First-principles data

slab model of the monoclinic Hf0.5Zr0.5O2 (-111) surface (P21/c, free-standing, 6 cation layers), Hf and Zr in alternate planes, bare, doped with 2 Ga for Hf and 1 O vacancy per 44 Å² cell, dopants in the second cation layer | r²SCAN+rVV10 (remark: not checked against measurements; includes a move of the O vacancy to the surface) | mean Ga ECoN 4.6 | avg. bond length (Ga) 1.916 Å | mean Ga Bader charge 1.98 e | minimum Ga–Ga separation 3.13 Å | shortest Ga–V_O distance 4.63 Å | avg. bond-vector change (far from dopants) 0.07 Å